Computed values

r²SCAN with semicore states run on amorphous InGaZnO4 of low density (5.53 g/cm³), Ga atom (bonded to 4 O at 1.84 to 1.87 Å), defect-free, quenched sample 5 (remark: such values missed their lab check; a learned potential made the glass; the sign means little, as η is near 1) finished: NQCC C_Q for Ga-71 = 14.2 MHz
HSE06 on r²SCAN geometries run on amorphous indium gallium zinc oxide with an atomic ratio of In:Ga:Zn = 2:1:2, Ga atom (bonded to 4 O at 1.80 to 1.90 Å), no defects, quench #3 (remark: such values missed their lab check; a learned potential made the glass) finished: NQCC C_Q for Ga-71 = 20.5 MHz